DFT results

Compound & System & Theory & Remark & Result \\
\hline
amorphous SiO2 with 4.1 OH per nm² & band of the C-C stretch of CH bonded to two C and Hf (mixed with the skeletal bend at Hf bonded to five C, N and two O; the lower in wavenumber of 2 such; one mode per cell) at the reacting site after the step O-H* + O-Hf(C5H5)(NMe2)2* → (O)2Hf(C5H5)(NMe2)* + HNMe2 (earlier: HfCp(NMe2)3 binds at O-H and loses NMe2 as HNMe2), 1.5 nm² cell & r2SCAN+rVV10 & one small patch, and a learned potential made the glass; the product may have lower forms & avg. bond length (stretching bonds) 1.416 Å; Cartesian IFC between the bonded atoms in the bond direction 28.9 eV/Å²; portion of the band attributable to the stated motion 63 % \\
NH$_2$/H-terminated Si(100)-(2×1) (one of each per dimer, all NH$_2$ on the same side of the dimer row) & band of the N-H stretch of weakly hydrogen-bonded NH bonded to Mo and Si (one mode per cell) at the reacting site after the step N-H* + MoO2Cl2 → N-MoO2Cl* + HCl, supercell cross-section 1.2 nm² & r2SCAN+rVV10 & the product may have lower forms & avg. bond length (stretching bonds) 1.034 Å; Cartesian IFC between the bonded atoms in the bond direction 34.8 eV/Å²; d$_{HB}$(H···N) 2.22 Å \\